DFT results

[DFT-r2SCAN] CaGa2Se4 (calcium selenogallate) [Cccm, no. 66] (remark: doubtful): hole effective mass m_h* harmonically averaged over directions = 0.613 m_0
[rVV10] PtSe2Cl6 [P-1] (remark: doubtful): hole effective mass m_h* harmonically averaged over directions = 1.164 m_0
[DFT (LDA)] SnSi5C6 [P-4m2] (remark: doubtful): hole effective mass m_h* harmonically averaged over directions = 0.580 m_0
[DFT-r2SCAN] ordered CdS0.2Se0.8 [I-4, no. 82]: hole effective mass m_h* harmonically averaged over directions = 0.255 m_0
[HLE17] Zr3HfS3Se5 [P3m1, no. 156]: hole effective mass m_h* harmonically averaged over directions = 0.360 m_0
[DFT (LDA)] HgBeGeSe4 [I-4, no. 82]: hole effective mass m_h* harmonically averaged over directions = 0.208 m_0
[DFT-PBEsol] YCuSnSe3 [Ama2]: hole effective mass m_h* harmonically averaged over directions = 0.695 m_0, Γ-point frequency of the computational cell's topmost phonon branch = 199.7 1/cm
[HISS] La4Se3S3 [Pmc21]: hole effective mass m_h* harmonically averaged over directions = 0.606 m_0, Hill shear modulus = 31.70 GPa, E_VRH = 82.13 GPa, Γ-point frequency of the computational cell's topmost phonon branch = 289.9 1/cm, Hill-averaged Poisson ratio = 0.295, speed of sound (longitudinal, polycrystalline) = 4.441 km/s
[GLLB-SC] HgCdMg2Te4 [I-4, no. 82]: hole effective mass m_h* harmonically averaged over directions = 0.330 m_0
[DFT-PBEsol] Cs2SnI3Br [I4mm]: hole effective mass m_h* harmonically averaged over directions = 0.118 m_0
[MN15-L] AgAuS [P21/m]: hole effective mass m_h* harmonically averaged over directions = 0.165 m_0
[DFT-PBEsol] Zn2Mg4GeO8 [I4/mmm, no. 139] (remark: doubtful): hole effective mass m_h* harmonically averaged over directions = 0.963 m_0
[AM05] ordered PbS0.75Se0.25 [C2/m, no. 12] (remark: doubtful: the gap is so narrow that the bands may be inverted): hole effective mass m_h* harmonically averaged over directions = 0.110 m_0
[SCAN+rVV10] Ga2InB2P5 [R3m, no. 160]: hole effective mass m_h* harmonically averaged over directions = 0.337 m_0
[DFT-PBEsol] SnMgPb2Te4 [R3m, no. 160]: hole effective mass m_h* harmonically averaged over directions = 0.121 m_0
[DFT-PBEsol] HgBaRbAs [F-43m, no. 216]: hole effective mass m_h* harmonically averaged over directions = 0.381 m_0, Hill shear modulus = 16.45 GPa, E_VRH = 41.28 GPa, elastic modulus C11 = 45.49 GPa, elastic modulus C12 = 19.25 GPa
[TASK] Zn2AsI [I-42d, no. 122] (remark: doubtful): hole effective mass m_h* harmonically averaged over directions = 0.378 m_0
[DFT-r2SCAN] OsRuAs4 [P2/m] (remark: doubtful): hole effective mass m_h* harmonically averaged over directions = 0.855 m_0
[HISS] MnFr2I2Cl4 [I4/mmm, no. 139]: hole effective mass m_h* harmonically averaged over directions = 0.593 m_0, highest spin magnetic moment among all atomic sites = 3.792 Bohr magnetons
[DFT-PBEsol] Ga2In2BN5 [I-4m2, no. 119]: hole effective mass m_h* harmonically averaged over directions = 0.249 m_0
[DFT-r2SCAN] PbCdSe2 [Pmc21]: hole effective mass m_h* harmonically averaged over directions = 0.608 m_0
[optB88-vdW] Zn2PbTe3 [Imm2, no. 44]: hole effective mass m_h* harmonically averaged over directions = 0.369 m_0
[DFT-PBEsol] VLi3S3Se [R3m, no. 160] (remark: doubtful): hole effective mass m_h* harmonically averaged over directions = 1.800 m_0
[MN15-L] Al3GaP2AsSb [Pmm2] (remark: doubtful): hole effective mass m_h* harmonically averaged over directions = 0.390 m_0
[DFT-PBEsol] RbMg4P2Sb [P4/mmm]: hole effective mass m_h* harmonically averaged over directions = 1.033 m_0, Hill shear modulus = 9.58 GPa, E_VRH = 25.66 GPa, elastic modulus C11 = 75.76 GPa, elastic modulus C12 = 11.48 GPa
[DFT-PBEsol] AuSbO4 [C2/c, no. 15] (remark: doubtful): hole effective mass m_h* harmonically averaged over directions = 4.048 m_0
[r2SCAN+D3(BJ)] TiNa2Rb2Se4 [C222, no. 21]: hole effective mass m_h* harmonically averaged over directions = 1.208 m_0, Γ-point frequency of the computational cell's topmost phonon branch = 351.1 1/cm
[MS2] Cu2ScLaO2Te2 [P4mm, no. 99] (remark: doubtful): hole effective mass m_h* harmonically averaged over directions = 0.396 m_0
[revTPSS] Bi3YO4Se2 [Amm2, no. 38]: hole effective mass m_h* harmonically averaged over directions = 0.498 m_0
[TASK] Hf2PbSnO6 [R3m, no. 160] (remark: doubtful): hole effective mass m_h* harmonically averaged over directions = 1.169 m_0
[DFT-PBEsol] BiNbO4 (bismuth niobate) [I41/amd, no. 141]: hole effective mass m_h* harmonically averaged over directions = 0.636 m_0, Hill shear modulus = 33.90 GPa, E_VRH = 93.08 GPa, elastic modulus C11 = 206.0 GPa, elastic modulus C12 = 56.39 GPa
[SCAN] CsRbV2N4 [F-43m] (remark: doubtful): hole effective mass m_h* harmonically averaged over directions = 0.281 m_0